First-principles data

We ran SevenNet-0+D3(BJ) (machine-learned potential) on a 2D sheet of O1 Pb1 (+2% uniaxial strain along the shortest lattice vector) (remark: without LO-TO splitting) and found that its highest Γ-point phonon frequency is 458 cm-1.
When ordered KCl₀.₅Br₀.₅ (P4/mmm, tetragonal) (at a pressure of 1.5 GPa) is calculated with DFT-PBE (remark: without LO-TO splitting), the highest Γ-point phonon frequency is 156 cm-1.
We ran rev-vdW-DF2 on As1 Li1 O2 (P4mm, tetragonal) (remark: without LO-TO splitting) and found that its highest Γ-point phonon frequency is 594 cm-1.
When As2 Pd2 Sr1 (P4/mmm, tetragonal) is calculated with DFT-PBE (remark: without LO-TO splitting), the highest Γ-point phonon frequency is 201 cm-1.